Computed values

crystal  space group  system  method  remark  E_form [eV]
Cr2MnSe4  P-1  neutral Cr_{Mn}, 28-atom cell, from the pure elements  PBEsol  -  0.08
InIrSc2O8  Cmmm  neutral Va_{Sc}, 24-atom cell, from the pure elements  HSE06  doubtful: it includes the strain energy of another functional's geometry  14.97
Sn2CoZr6  P-62m  neutral Va_{Zr} (13-fold site), 27-atom cell, from the pure elements  HSE06  doubtful: it includes the strain energy of another functional's geometry  2.66
NaScAs2O7  C2  neutral O vacancy (site 2 of 4), 33-atom cell, from the pure elements  HSE06  -  2.47
Sc3C2Sb  P63/mmc  neutral Va_{C}, 36-atom cell, from the pure elements  HSE06  doubtful: it includes the strain energy of another functional's geometry  -0.55
Mg14MnGa  P-6m2  neutral Ga-on-Mg antisite (next to 1 Ga, 10 Mg and 1 Mn), 48-atom cell, from the pure elements  PBEsol  -  -0.26
Ti3PtSe6  R-3  neutral Se vacancy, 30-atom cell, from the pure elements  rev-vdW-DF2  doubtful: it includes the strain energy of another functional's geometry  2.65
Pd5La2Ge2  P4/mmm  neutral Va_{La} (12-fold site), 36-atom cell, from the pure elements  r2SCAN  -  4.21
LiH3O2  C2/m  neutral Va_{O} (4-fold site), 48-atom cell, from the pure elements  r2SCAN+D3(BJ)  -  4.10
SnCd6O8  Fm-3m  neutral H_{i}, 30-atom cell, from the pure elements  PBEsol  doubtful  -0.14
Al3Ga3As2Sb4  Pmm2  neutral Ga_{Sb} (site 1 of 3), 24-atom cell, from the pure elements  r2SCAN+SOC  doubtful: it includes the strain energy of another functional's geometry  1.71
Pt5Ti3  P4/mmm  neutral Va_{Pt} (next to 5 Pt and 5 Ti), 32-atom cell, Pt-rich  r2SCAN  -  1.83
Sn3Pb4Se2Te5  Cm  neutral Va_{Te} (site 3 of 5), 42-atom cell, from the pure elements  PBEsol  -  2.19
HgSnSe2  R3m  neutral Va_{Se} (next to 3 Hg), 28-atom cell, from the pure elements  rVV10  -  1.20
NiWTi2  Fm-3m  neutral Ti_{Ni}, 32-atom cell, from the pure elements  PBEsol  -  0.83
CuAu4Pd3  C2/m  neutral Va_{Cu}, 32-atom cell, from the pure elements  PBEsol  -  1.16
Pt3CoTi4Si4  Pm  neutral Ti_{Pt} (site 3 of 3), 24-atom cell, from the pure elements  PBEsol  -  1.44
Ti5Ta5Si6  Amm2  neutral Ta vacancy (next to 5 Si, 6 Ta and 4 Ti), 32-atom cell, from the pure elements  HSE06  doubtful: it includes the strain energy of another functional's geometry  3.45
ScZn3GaO6  R3m  neutral O vacancy (site 3 of 6), 33-atom cell, from the pure elements  r2SCAN+rVV10  -  4.70
PtNi3  Cmmm  neutral Ni vacancy (site 2 of 3), 32-atom cell, Ni-rich  PET-OMat-S (machine-learned potential)  -  1.36
Ga3InSc4N8  P3m1  neutral Va_{N} (site 8 of 8), 48-atom cell, from the pure elements  r2SCAN  -  3.47
W2TiVO8  Imm2  neutral O interstitial, 36-atom cell, from the pure elements  PBEsol  doubtful: the cell isn't fully relaxed  0.10
CrY3BeS7  P63  neutral Va_{S} (site 3 of 3), 24-atom cell, from the pure elements  HSE06  not the ground state; doubtful: it includes the strain energy of another functional's geometry  2.47
RuTiBa2O6  P4/mmm  neutral O_{i}, 30-atom cell, from the pure elements  HSE06  doubtful: it includes the strain energy of another functional's geometry  1.86